DFT results

## monoclinic scandium telluride (Sc3Te4) (C2/m), (001) slab, film thickness 18.8 Å
HSE06 results
density of states within about 0.2 eV of the Fermi level: 0.385 states/eV per atom

## trigonal Sc3Ir2Co intermetallic (P-3m1)
PBEsol results
density of states within about 0.4 eV of the Fermi level: 0.360 states/eV per atom
spin polarisation near the Fermi level: 14.23 %
shear modulus (Hill average): 68.57 GPa
Young's modulus (Hill average): 180.4 GPa
elastic constant C11: 260.4 GPa
elastic constant C12: 118.4 GPa

## trigonal YScCu intermetallic (P31m), Va_Sc^0 defect, 27-atom supercell
BEEF-vdW results
density of states within about 0.4 eV of the Fermi level: 1.008 states/eV per atom

## tetragonal niobium vanadium boride (NbVB) (I4/mmm), (100) slab, film thickness 6.6 Å
optB88-vdW results
remark: doubtful: it includes the strain energy of another functional's geometry
surface energy: 3.39 J/m²

## monoclinic silver manganese chromium sulfide (Ag2MnCr2S6) (C2/m)
r2SCAN results
volume: 20.5 Å³ per atom

## MnNi3Se4 (P-43m)
PBEsol results
theoretical band gap: 0.00 eV

## monoclinic Zr8N2O (C2/m)
r2SCAN results
volume: 17.5 Å³ per atom

## monoclinic yttrium rhodium oxide (Y5Rh2O12) (C2/m)
r2SCAN results
volume: 13.1 Å³ per atom

## monoclinic Sc5CCl8 (C2/m), N_Cl defect (site 2 of 4), site fraction 1/16
LDA results
density of states within about 0.4 eV of the Fermi level: 0.384 states/eV per atom

## cubic barium silicofluoride (BaSiF6) (Fm-3m), Ba_i^0 defect, 32-atom supercell
TPSSh results
theoretical widest gap near the Fermi level: 7.180 eV
theoretical gap between filled and empty levels: 1.328 eV

## orthorhombic caesium peroxide (CsO) (Cmce), (110) slab, film thickness 8.0 Å
r2SCAN+D4 results
surface energy: 0.29 J/m²

## NbCoGe (Pnma)
r2SCAN results
energy of formation: -0.44 eV per atom

## trigonal Al4As3Sb (P3m1), As_Sb^0 defect (site 2 of 2), 64-atom cell, chemical potentials of the pure elements
r2SCAN results
defect formation energy: -0.94 eV

## alpha-PbO2-type GeO2 (Pbcn), Au substituting for Ge, 1 in 16
r2SCAN results
net spin moment of the cell: 1 μB
largest spin moment on one atom: 0.410 μB

## BaPdCl4 (Pbcn), Cu substituting for Pd, 1 in 4
TASK results
theoretical gap between filled and empty levels: 0.911 eV

## cubic MgZrPtAg intermetallic (F-43m), (110) slab, film thickness 4.6 Å
HSE06 results
density of states within about 0.2 eV of the Fermi level: 0.696 states/eV per atom